Q: What does PBEsol give for a (110)-oriented InCuPtMg surface [F-43m] (film thickness 6.7 Å)?
A: The surface energy is 1.11 J/m2.

Q: What does HSE06 give for the (110) surface of VRh4Pt4 [I4/mmm] (17.3 Å film) (remark: doubtful: it includes the strain energy of another functional's geometry)?
A: The surface energy is 2.09 J/m2.